orthorhombic NiTeO4 (No. 74), (110) facet, 8.5 Å film / r²SCAN (remark: not the ground state) / net magnetic moment 0.2 μB per atom
trigonal MnCo (No. 164), (10-10) facet, 10.6 Å film / GGA-PBEsol (remark: doubtful) / net magnetic moment 0.6 μB per atom
tetragonal SrCrNiP2 (No. 119), (100) facet, 15.2 Å film / r²SCAN / net magnetic moment 0.4 μB per atom
tetragonal TaCo8 (No. 139), (110) facet, 10.6 Å film / r²SCAN+rVV10 / net magnetic moment 1.4 μB per atom
YFeF6 (C2/m) / HSE / net magnetic moment 0.6 μB per atom
CoPt, film with its surfaces parallel to the (001) planes, about 7 Å thick, with Ni for the outermost Pt / r²SCAN / net magnetic moment 1.3 μB per atom
Eu2PBr (R-3m), (11-20) surface, 4.2 Å film / r²SCAN / net magnetic moment 3.5 μB per atom
tetragonal GdAu2Si2 (No. 139), (100) facet, 6.3 Å film / HSE12s / net magnetic moment 1.5 μB per atom
full-Heusler TiMn2Al / PBEsol+SOC (remark: doubtful) / net magnetic moment 0.7 μB per atom
rhombohedral GdTlSe2 (No. 166), (11-20) facet, 4.1 Å film / r²SCAN / net magnetic moment 1.8 μB per atom
tetragonal TiAu2Cu (No. 123) / HSE / net magnetic moment 0.2 μB per atom
hexagonal VGaO3 (No. 194), (10-10) facet, 8.2 Å film / r²SCAN / net magnetic moment 0.4 μB per atom
monoclinic Mn2TiS4 (No. 8) / HSE / net magnetic moment 0.8 μB per atom
tetragonal KCeSe4 (No. 125), (100) facet, 6.3 Å film / EV93 / net magnetic moment 0.2 μB per atom
Pb2RuBiO6, (001) film, about 8 Å thick (on the ordered crystal's own axes), with Sn for the outermost Pb / GGA-PBEsol / net magnetic moment 0.2 μB per atom
orthorhombic CoCu7Pd (No. 44) / GGA-PBEsol / net magnetic moment 0.2 μB per atom
cesium silver iron chloride double perovskite, (110) facet, 10.7 Å film / r²SCAN (remark: not the ground state) / net magnetic moment 0.5 μB per atom
Co2PtNi4 (Imm2), (100) surface, 6.3 Å film / r²SCAN / net magnetic moment 1.1 μB per atom
orthorhombic GdRhSi (No. 62), (110) facet, 7.3 Å film / HISS / net magnetic moment 2.6 μB per atom
cubic NpAs (neptunium arsenide) (No. 225), (001) facet, 8.6 Å film / GGA-PBEsol / net magnetic moment 1.9 μB per atom
trigonal Pt2PdNi3 (No. 156) / r²SCAN / net magnetic moment 0.6 μB per atom
β-uranium disilicide (No. 191), (11-20) facet, 10.0 Å film / DFT-LDA / net magnetic moment 0.5 μB per atom
tetragonal WFe5Al4 (No. 123) / HSE12s / net magnetic moment 1.4 μB per atom
HoCuAs2 (P4/nmm) / HSE / net magnetic moment 1.0 μB per atom